Q: What does r²SCAN+D3(BJ)-ATM give for Mg2ZrTiO6 (C2/m)?
A: The hole eff. mass (directional harmonic avg.) is 1.118 m_e.